{"compound": "C", "space_group": "#227", "system": "pair made of substitutional O and substitutional S, charge +1, spin 1/2, about Cs symmetry, nucleus: S with 3 C at 1.68 to 1.72 Å, part of the defect, 2.71 Å from the atom with the most spin", "method": "DD-PBE0 on HSE06 geometries", "remark": "the isotropic part lacks core polarization", "A_iso(³³S) [MHz]": 27.0, "anisotropic ³³S hyperfine parameter b (A∥ = a + 2b) [MHz]": 2.14}
{"compound": "AlSb", "system": "B interstitial defect", "method": "r²SCAN+rVV10", "remark": "the spin is unsure; a lower state may be missing", "number of unpaired electrons per defect of charge -2": 1, "B site-projected magnetic moment inside the PAW augmentation sphere, defect charge -2 [μ_B]": 0.01}